## CH3CH(CH3)NCH(O)CHNCH(CH3)CH3 adsorbed on Ni(111)
rev-vdW-DF2 results
remark: this method missed its lab check
E_form using CH4, NH3, H2O and H2 gases as references: 6.66 eV

## substitutional N at the O site in low-density amorphous InGaZnO4 (ρ = 5.24 g/cm³), at an O site originally bonded to Ga at 1.82 Å, Ga at 1.89 Å, Zn at 2.03 Å, Fermi level at the conduction band minimum, against ½N2 and ½O2
DD-PBE0 results
remark: a learned potential made the glass; not checked against measurements, and a related check on crystals missed; a single hole may be bound too weakly; one site in one model
energy required to form the defect in charge state 0: 4.70 eV